Calculated properties

formula	symmetry	system	method	result
K1 Ta10 Te10 W40	I4/m	-	r2SCAN	net magnetic moment μ 0.00 Bohr magnetons per atom
Ca2 Ge5 Se8 Sn1	Cmmm	-	r2SCAN+rVV10	formation energy per atom -0.71 eV/atom
Ni8Be3AlSi4	R3	(01-12) surface, no spin	r2SCAN	surface energy σ 2.06 J m⁻²
Bi1 S3 Sb1	R3m	scheme: MBD-FI, parts: layers	HSE06+MBD-FI (on r2SCAN+rVV10's structures)	HSE06 exfoliation energy per unit area with many-body dispersion (MBD-FI) 10.2 meV/Å^2